DFT results

With r²SCAN, we obtain for Sr6Pd2Au intermetallic in P-31m a K0 of 25 GPa.

With r²SCAN, we obtain for Cu3GeS4 in I-42m a K0 of 87 GPa.

Calculations on Mg3Pd4As (magnesium palladium arsenide) in R-3m with r²SCAN yield a K0 of 114 GPa.

Calculations on Ti3VS6 (titanium vanadium sulfide) in R-3 with r²SCAN yield a K0 of 69 GPa.

Calculations on Sc4PdPt2Ag intermetallic in R-3m with r²SCAN yield a K0 of 128 GPa.

With r²SCAN, we obtain for AuZnGa2 intermetallic in P2_1/m a K0 of 90 GPa.

Calculations on Bi2CuPtO6 in P21/c with r²SCAN yield a K0 of 79 GPa.

With r²SCAN, we obtain for 2-MnP4 in P-1 a K0 of 143 GPa.

With r²SCAN, we obtain for Cu2CdSiTeSe3 in Cm a K0 of 63 GPa.

Calculations on Au2InAlTe4 (gold indium aluminum telluride) in I-4 with r2SCAN+rVV10 yield a K0 of 55 GPa.

Calculations on TiV2Rh intermetallic in F-43m with r²SCAN yield a K0 of 164 GPa.

With r²SCAN, we obtain for Ti2NiAu intermetallic in P4mm a K0 of 157 GPa.

With r2SCAN+rVV10, we obtain for ordered CdTe0.2S0.8 in I-4m2 a K0 of 58 GPa.

Calculations on YPTeS3 in P-1 with r2SCAN+rVV10 yield a K0 of 17 GPa.

Calculations on Li3US4 (lithium uranium sulfide) in I4/mmm with r²SCAN yield a K0 of 53 GPa.

Calculations on C16H16Cl2N4O6 in P-1 with r2SCAN+rVV10 yield a K0 of 16 GPa.

With r2SCAN+rVV10, we obtain for C10H11ClN2O2S in P-1 a K0 of 12 GPa.

With r²SCAN, we obtain for La2BiO5 (lanthanum bismuth oxide) in C2 a K0 of 93 GPa.

Calculations on ScCu2Ge2 (scandium copper germanide) in I4/mmm with r²SCAN yield a K0 of 115 GPa.

Calculations on Ti3V2Si3 in P63/mcm with r²SCAN yield a K0 of 161 GPa.

Calculations on Y(SeO3)F in P2_1/c with r²SCAN yield a K0 of 70 GPa.

With r²SCAN, we obtain for ordered Hf2.5Zr0.5N2 in C2/m a K0 of 212 GPa.

With r²SCAN, we obtain for NdPd2Ge (neodymium palladium germanide) in Pnma a K0 of 117 GPa.

Calculations on Ba3P2 (barium phosphide) in Ia-3 with r2SCAN+rVV10 yield a K0 of 28 GPa.

Calculations on SrPd2Zn2 intermetallic in I4/mmm with r²SCAN yield a K0 of 80 GPa.

With r²SCAN, we obtain for InNb6S8 (indium niobium sulfide) in P-3 a K0 of 99 GPa.

With r2SCAN+rVV10, we obtain for C20H36N4O10 in P-1 a K0 of 20 GPa.

Calculations on CsOsC3O3Cl3 in P21/c with r²SCAN yield a K0 of 7 GPa.

Calculations on PdPtTe3 (palladium platinum telluride) in R-3m with r2SCAN+rVV10 yield a K0 of 64 GPa.

With r²SCAN, we obtain for CaSc4Au5 intermetallic in P4/mmm a K0 of 99 GPa.

With r2SCAN+U, we obtain for CoPdF6 (cobalt palladium fluoride) in R-3 a K0 of 43 GPa.

With r²SCAN, we obtain for Ca4MnN4 (calcium manganese nitride) in Pnma a K0 of 71 GPa.